Calculated properties

Q: What does PBEsol give for BaLa2Se4 (barium lanthanum selenide) (Fd-3m)?
A: The electron effective mass is 0.60 m_e.

Q: What does PBEsol on HSE06 bands + SOC give for Al2PSb (R3m) (+1.2% biaxial strain in the (0001) plane) (remark: doubtful)?
A: The electron mobility perpendicular to the strained plane at 300 K is 1213 cm²/Vs, the Tr(μh)/3 at T = 300 K is 595.7 cm²/Vs, the mean in-plane hole mobility at 300 K (plane of strain) is 829.9 cm²/Vs and the hole drift mobility perpendicular to the plane of strain (T = 300 K) is 127.3 cm²/Vs.

Task: estimate the r2SCAN result for Sr2TaNbO7 (Cm) (-3% biaxial strain in the (001) plane).
Answer: atomic volume 17.5 Å³/atom

Task: estimate the SOGGA11 result for Ga2AlB2P5 (Cm).
Answer: atomic volume 16.4 Å³/atom

Q: What does r2SCAN give for Mg4SeTe3 (R3m) (lattice fixed to that of Mg4STe3)?
A: The lowest zone-center optical phonon frequency (negative if imaginary) is 30.76 1/cm, the average electronic part of the relative permittivity is 4.845, the static refractive index n(0) averaged over directions is 2.201 and the extraordinary minus ordinary refractive index is -0.001.

Task: estimate the HSE06 result for intermetallic CoRh2Au (I-4m2).
Answer: polycrystalline shear wave velocity 2.027 km s⁻¹ and θD^el 277.4 K

Task: estimate the LDA result for CrB-type ScSi (Cmcm).
Answer: atomic volume 17.2 Å³/atom

Q: What does r2SCAN+SOC give for In2Ga5N4As3 (Cm)?
A: The N(E) within ~0.4 eV of EF is 0.059 states/eV per atom.